Simulation summary

According to r2SCAN+rVV10, CsSbS2 (P21/c) has a calculated minimum direct band gap of 2.33 eV and a calculated band gap including spin-orbit coupling of 2.13 eV.
According to r2SCAN+U, MgMn2F6 (P42/mnm) has a highest phonon frequency ω_max of 538 cm-1, a highest longitudinal-optic mode frequency at the Brillouin zone centre of 538 cm-1, an average phonon frequency of 268 cm-1, a Θ_D from the first moment of the phonon DOS of 515 K, a largest gap in the phonon spectrum of 0 cm-1 and a zero-point vibrational energy (ZPVE) of 49.9 meV atom⁻¹.
According to r2SCAN+U and HSE06, NaNiAsO4 (R-3) has a strongest IR peak position of 746 cm-1, an IR intensity of the most intense mode of 1160 km/mol, a total IR intensity of 3062 km/mol and a highest infrared-active longitudinal optical mode frequency of 960 cm-1.
According to DFT (r2SCAN), ZnWN2 (P6_3mc) (at 300 K) has a median speed of heat-carrying phonons along the lowest-κ direction of 3.3 km/s and a median relaxation time of heat-carrying phonons along the lowest-κ direction of 26 ps.